First-principles data

Task: estimate the r2SCAN result for tetragonal CaPd<sub>2</sub>AsP (No. 107).
Answer: CIE L* 75, CIELAB a* (+ red, − green) -1, CIELAB b* 8 and C* value in CIELAB color space 8

Q: What does r²SCAN+rVV10 give for orthorhombic BaAu<sub>2</sub>AlSe<sub>4</sub> (No. 23)?
A: The CIE L* is 55, the CIELAB a* (+ red, − green) is -8, the CIELAB b* is -4 and the C* value in CIELAB color space is 9.

Q: What does r2SCAN give for Y2PdSn (Amm2)?
A: The CIE L* is 77, the CIELAB a* (+ red, − green) is -6, the CIELAB b* is 12 and the C* value in CIELAB color space is 13.

Q: What does r2SCAN give for monoclinic Ca<sub>2</sub>Au<sub>2</sub>Al (No. 15)?
A: The CIE L* is 87, the CIELAB a* (+ red, − green) is 0.00, the CIELAB b* is 2 and the C* value in CIELAB color space is 2.